Calculated properties

Within DD-RSH-CAM with spin-orbit coupling, monoclinic GeSeS in #14 is found to have a calculated band-gap energy of 3.47 eV.
Within the study of doping limits (r²SCAN, against HSE06's band edges), Mg2Zn3TeS4 in P21 is found to have an n-type Fermi-level pinning position below the conduction band edge of 0.47 eV and a p-type doping limit relative to the valence band maximum of 0.19 eV.
Within RPBE, the (110) face of cubic Sn4Cd4AgRh4Li3 in #215 (remark: on the LiRh2AgCd2Sn2 side of (110), next to Rh) is found to have a RPBE activation energy for H2* dissociation of 0.06 eV and a RPBE dissociative adsorption energy of H2 (adjacent fragments) of -0.18 eV.
rhombohedral AlInGe2Se2 in #160 was studied in r²SCAN+rVV10, where its formation energy from the elements equals -0.50 eV atom⁻¹.
Heusler MnCo2Sb (transition: Curie) was studied in r²SCAN linear response, where its mean-field Curie temperature from linear-response theory equals 1651 K, its Weiss temperature from linear-response exchange parameters equals 1330 K, its magnon band width W_mag (linear-response method) equals 777 meV and its magnon stiffness (linear response) equals 583 meV Å².
cubic AlY3N in #221 was studied in DFT (r2SCAN), where its density equals 4.71 g cm⁻³, its ΔE vs. competing phases equals -74 meV/atom, its atomisation energy per atom equals 5.21 eV atom⁻¹ and its electronic density of states at the Fermi level N(EF) equals 0.40 per eV per atom.
Within DFT (r2SCAN), Mn2Al3Si in C2 (no spin) is found to have a shear modulus of 95.8 GPa and a modulus of elasticity of 242 GPa.
Within DFT-PBEsol, monoclinic ThY6CaC10 in #6 is found to have a total magnetic moment per atom of 0.00 μB/atom.
Within r²SCAN+rVV10, monoclinic SrBaC3 in #8 is found to have a total magnetic moment per atom of 0.00 μB/atom.
rhombohedral Hf2BN in #160 was studied in DFT (r2SCAN), where its shear modulus equals 148 GPa and its modulus of elasticity equals 364 GPa.
trigonal Zn2Pt2LaBa2CsC12 in #164 was studied in DFT (r2SCAN), where its formation energy from the elements equals -0.34 eV atom⁻¹.
Within DFT (r2SCAN), the (221) face of L12 Fe3Ge is found to have a work function of 4.30 eV.
Within DFT (r2SCAN), orthorhombic AlSc4N3 in #59 is found to have a volume per atom of 13.5 A^3/atom.
Within DFT (r2SCAN), tetragonal BiLaSr4Se4 in #87 is found to have a shear modulus of 29 GPa and a modulus of elasticity of 72 GPa.
A neutral Ta vacancy in Mn2TaN3 in Cmc21 was studied in DFT (r2SCAN), where its net magnetic moment of the vacancy supercell relative to the pristine supercell equals 1 μB.
Within r²SCAN+rVV10, the (100) surface of Rb3CoSe3 in Cmce is found to have an ionization potential of 3.60 eV.